Simulation summary

crystal; case; method; remark; EB(Zr 3d5/2) (adsorbate-free surface E_vac = 0, calibrated to one experimental line) [eV]
clean (-111)-oriented monoclinic ZrO₂ surface; "surface Zr atom (bonded to 6 O, and to C of the adsorbate; 0.9 Å below the adsorbate-free surface's top heavy atom) beside intact adsorbed ZnEt2, at a coverage of 0.75/nm²"; PBEsol ΔSCF on r²SCAN+rVV10 geometries; "its lab check passed, but had no case like this; its calibration, in a metal, may not carry over; less sure for a transition metal in a compound"; 186.38